Computed values

- Ba2SrO3 (space group P-3m1): diffusion Monte Carlo on cohesion (with LDA's fixed nodes) cohesive energy by diffusion Monte Carlo 5.08 eV per atom
- KSr4(BO3)3 (space group Ama2): diffusion Monte Carlo on cohesion (with LDA's fixed nodes) cohesive energy by diffusion Monte Carlo 5.98 eV per atom
- CaSi7N10 (space group Pc): diffusion Monte Carlo on cohesion (with LDA's fixed nodes) cohesive energy by diffusion Monte Carlo 5.91 eV per atom
- rubidium hexafluoroscandate (Rb3ScF6) (space group Fm-3m): diffusion Monte Carlo on cohesion (with LDA's fixed nodes) cohesive energy by diffusion Monte Carlo 4.713 eV per atom
- high-temperature clinoenstatite (magnesium metasilicate) (space group C2/c): diffusion Monte Carlo on cohesion (with LDA's fixed nodes) cohesive energy by diffusion Monte Carlo 6.05 eV per atom
- ordered Sr0.5Ca0.5CO3 (space group Pmc21): diffusion Monte Carlo on cohesion (with LDA's fixed nodes) cohesive energy by diffusion Monte Carlo 5.97 eV per atom
- orthorhombic antimony triselenide (space group Pnma): diffusion Monte Carlo on cohesion (with LDA's fixed nodes) cohesive energy by diffusion Monte Carlo 2.825 eV per atom [experiment: cohesive energy 2.82 eV per atom (heats of formation)]
- barium thiosilicate (Ba2SiS4) (space group Pnma): diffusion Monte Carlo on cohesion (with LDA's fixed nodes) cohesive energy by diffusion Monte Carlo 4.80 eV per atom
- Ca2(CN2)I2 (space group C2/m): diffusion Monte Carlo on cohesion (with LDA's fixed nodes) cohesive energy by diffusion Monte Carlo 4.73 eV per atom
- SbClOF8 (space group Pna21): diffusion Monte Carlo on cohesion (with LDA's fixed nodes) cohesive energy by diffusion Monte Carlo 2.79 eV per atom
- magnesium selenite (MgSeO3) (space group Pnma): diffusion Monte Carlo on cohesion (with LDA's fixed nodes) cohesive energy by diffusion Monte Carlo 4.17 eV per atom
- BeAl2SiN4 (space group I-4): diffusion Monte Carlo on cohesion (with LDA's fixed nodes) cohesive energy by diffusion Monte Carlo 5.83 eV per atom